DFT results

monoclinic hafnia (P21/c), Nb_Hf defect, charge 0, spin 1/2, about C1 symmetry, nucleus: Hf with 7 O at 2.03 to 2.26 Å, 3.28 Å from the atom with the most spin; hybrid DFT (HSE06) (remark: hardly checked against measurements for such a metal; the isotropic part lacks core polarization); ¹⁷⁷Hf isotropic hyperfine parameter a_iso: 7.40 MHz; axial part (A∥ − A_iso)/2 of the ¹⁷⁷Hf hyperfine tensor: 0.30 MHz